First-principles data

r²SCAN gives C interstitial defect in the vicinity of the nitrided SiO2/4H-SiC{0001} polar-face interface (5.4 Å into the 4H-SiC from interface 2, the C face, (000-1), of 4H-SiC against nitrided SiO2, bonded to 1 C + 2 Si at charge +2, bonded to 4 Si at charge -2) (remark: one site in one model; the same calculation in HSE06 missed its lab check) a Hubbard U of the defect level, U_eff, with q = +1 as the middle charge state of 0.69 eV and a Hubbard U of the defect level, U_eff, with q = 0 as the middle charge state of 1.29 eV.
r²SCAN gives an Al vacancy in the near-interface region of SiO2 on polar-face Al0.25Ga0.75N (3.1 Å into the Al0.25Ga0.75N from interface 1, the metal face, (0001), of Al0.25Ga0.75N against SiO2, at a site bonded to 4 N) (remark: one site in one model; the defect moves or rebonds away from this site; not converged with the cell's size; an unsure charge correction; the same calculation in HSE06 missed its lab check) a Hubbard U of the defect level, U_eff, with q = +3 as the middle charge state of 0.98 eV.
HISS gives a Si vacancy near the interface of SiO2 on Si(001) (model 3) (4.9 Å into the Si from interface 1, at a site bonded to 4 Si) (remark: one site in one model; a nearby site is lower; a lower state of another sort isn't counted; a broken-symmetry spin state; the same calculation in HSE06 missed its lab check) a Hubbard U of the defect level, U_eff, with q = +1 as the middle charge state of 0.41 eV, a Hubbard U of the defect level, U_eff, with q = 0 as the middle charge state of 0.77 eV and a Hubbard U of the defect level, U_eff, with q = -1 as the middle charge state of 0.17 eV.
TASK gives interstitial H near the HfO2/GaN(0001) interface (2.5 Å into the GaN from interface 1, the Ga face, (0001), of GaN against HfO2, bonded to 1 N at charge +1, bonded to 3 Ga at charge -1) (remark: one site in one model; the same calculation in HSE06 missed its lab check) a Hubbard U of the defect level, U_eff, with q = 0 as the middle charge state of -2.12 eV.
HSE predicts that interstitial H near the Al2O3/In0.5Ga0.5As(110) interface (0.1 Å into the amorphous Al2O3 from interface 2, the lower (110) face of In0.5Ga0.5As against Al2O3, bonded to 1 As at charge +1, bonded to 1 As at charge -1) (remark: one site in one model; not converged with the cell's size; this method missed its lab check) has a Hubbard U of the defect level, U_eff, with q = 0 as the middle charge state of -2.00 eV.